Simulation summary

1. NiC2N2SeS (Cm, No. 8): LDA total magnetic moment per atom 0.25 μ_B/atom
2. Ba2OsInO6 (Fm-3m): PBEsol+U (remark: not the ground state) total magnetic moment per atom 0.30 μ_B/atom
3. TiAg2 (Cmcm, No. 63): PBEsol+SOC (remark: not the ground state) total magnetic moment per atom 0.20 μ_B/atom
4. FeRhCoSi (F-43m, No. 216), ε = +2% along [001], all other strain components zero: HSE12s total magnetic moment per atom 1.50 μ_B/atom
5. InFeB2O6 (R-3): r2SCAN (remark: not the ground state) total magnetic moment per atom 0.50 μ_B/atom
6. Cu3Au-type MnPt3, biaxial ε_∥ = +1%, (111) plane: OFR2 total magnetic moment per atom 1.08 μ_B/atom; vs lab value: unstrained MnPt3 (Cu3Au type, Pm-3m): saturation moment per atom 1.03 μB (77 K)
7. V2Co3 (I4/mmm, No. 139), under an applied pressure of 4 GPa: r2SCAN total magnetic moment per atom 0.42 μ_B/atom
8. MnIr2Ga (P4/mmm, No. 123): PBEsol+SOC total magnetic moment per atom 0.99 μ_B/atom
9. Co4AlSi3 (Im-3m, No. 229): r2SCAN total magnetic moment per atom 0.40 μ_B/atom
10. V2MnIr2Ru (I4mm, No. 107): PBEsol total magnetic moment per atom 0.63 μ_B/atom
11. MnO2 (manganese dioxide) (Pnnm, No. 58): HSE12s total magnetic moment per atom 0.00 μ_B/atom
12. Pb2MnI6 (P-31m, No. 162): HISS total magnetic moment per atom 0.56 μ_B/atom
13. CoPtF6 (R-3, No. 148), under an applied pressure of 3 GPa: SCAN+rVV10 total magnetic moment per atom 0.38 μ_B/atom
14. Mn2FeAl3 (P4/mmm, No. 123): optB86b-vdW total magnetic moment per atom 0.69 μ_B/atom
15. TiPt2Se4Te2 (P-3m1, No. 164): LDA total magnetic moment per atom 0.00 μ_B/atom
16. Mg2Er (I41/amd): MS-PBEl total magnetic moment per atom 0.90 μ_B/atom
17. SrMoF6 (C2/m), +0.75% biaxial strain in the (100) plane: HSE03 total magnetic moment per atom 0.25 μ_B/atom
18. Fe9Ge (C2/m, No. 12), under an applied pressure of 10 GPa: r2SCAN total magnetic moment per atom 2.24 μ_B/atom
19. B2 NiMn, -1.6% [110] uniaxial strain: HSEsol total magnetic moment per atom 2.50 μ_B/atom
20. MnFeInGa (Pmmm, No. 47), -3% biaxial strain parallel to (010), zero out-of-plane strain: r2SCAN total magnetic moment per atom 1.45 μ_B/atom
21. Co2AgAl2 (Cm, No. 8): PBEsol total magnetic moment per atom 0.32 μ_B/atom
22. TaMnTe4 (P2/m, No. 10): r2SCAN+SOC total magnetic moment per atom 0.67 μ_B/atom
23. Zr2VFe3 (R-3m, No. 166): r2SCAN (remark: doubtful) total magnetic moment per atom 0.65 μ_B/atom
24. Sr2RuHgO6 (C2/m, No. 12), at the lattice parameters of Sr2RuZnO6: r2SCAN total magnetic moment per atom 0.20 μ_B/atom
25. CrAlH6 (R-3, No. 148): HSE06 total magnetic moment per atom 0.38 μ_B/atom
26. CsNaMoCl6 (P312, No. 149), biaxial ε_∥ = +1.2%, (0001) plane: LDA total magnetic moment per atom 0.22 μ_B/atom
27. CoAgInSe3 (Cm, No. 8): revTPSS (remark: not the ground state) total magnetic moment per atom 0.50 μ_B/atom
28. VMoSe3Te (P3m1), on the lattice of TaMoSe3Te: r2SCAN total magnetic moment per atom 0.17 μ_B/atom
29. GdVO4 (gadolinium vanadate) (I41/a, No. 88): r2SCAN total magnetic moment per atom 1.17 μ_B/atom
30. rhombohedral lanthanum ferrite: r2SCAN+SOC total magnetic moment per atom 0.98 μ_B/atom; vs lab value: LaFeO3 (orthorhombic perovskite, Pnma): saturation moment per atom 0.0088 μB (single crystal, in a saturating field, weak ferromagnetic moment of canted antiferromagnet)
31. FePtNi10 (C2/m, No. 12), -2.4% [010] uniaxial strain: r2SCAN total magnetic moment per atom 0.90 μ_B/atom
32. Gd3ScO (Pm-3m), +2.4% biaxial strain in the (001) plane, other dimensions held: PBEsol+SOC (remark: not the ground state) total magnetic moment per atom 4.32 μ_B/atom